Simulation summary

PBEsol gives interstitial H at the Si-terminated NiSi2(111)/N-terminated TiN(111) coincidence interface (one solute atom per 0.88 nm², matched at 7:12 surface cells, rotated by 10.9°, TiN strained by -2.8% and -2.8%) (remark: not checked against measurements; an idealized interface, with no sites tried inside the TiN) a segregation energy at the most stable site, relative to an interstitial site in bulk NiSi2 (negative = favourable) of -1.64 eV.
r²SCAN predicts that interstitial F at the coincidence interface of Si-terminated NiSi2(111) with O-terminated α-quartz SiO2(0001) (one solute atom per 0.88 nm², matched at 7:4 surface cells, rotated by 19.1°, SiO2 strained by 2.4% and 2.4%) (remark: not checked against measurements; an idealized interface, with no sites tried inside the SiO2; the partner has distorted) has a segregation energy at the most stable site, relative to an interstitial site in bulk NiSi2 (negative = favourable) of -4.17 eV.